Calculated properties

Ag<sub>2</sub>C<sub>3</sub>S<sub>3</sub> (space group P-1) by PBEsol => enthalpy of formation 0.11 eV atom⁻¹
V<sub>2</sub>CrB<sub>6</sub> (space group P6/mmm) by MACE-MPA-0 (machine-learned potential) => enthalpy of formation -0.63 eV atom⁻¹
HfAuMn (space group I4mm) by LDA (remark: not the ground state; doubtful: it includes the strain energy of another functional's geometry) => enthalpy of formation -0.12 eV atom⁻¹
TaFe<sub>2</sub>B<sub>4</sub> (space group Immm) by SevenNet-0 (machine-learned potential) => enthalpy of formation -0.53 eV atom⁻¹
Ba4SiGe3 (space group Cm) by r2SCAN => enthalpy of formation -0.67 eV atom⁻¹
FeRu<sub>5</sub>Si<sub>4</sub> (space group P4/mmm) by PBEsol (remark: not the ground state) => enthalpy of formation -0.56 eV atom⁻¹
ScOI (space group Pmmn) by vdW-DF-C09 (remark: doubtful: it includes the strain energy of another functional's geometry) => enthalpy of formation -3.08 eV atom⁻¹
Ba6NiCu (space group P-31c) by vdW-DF2 => enthalpy of formation -0.07 eV atom⁻¹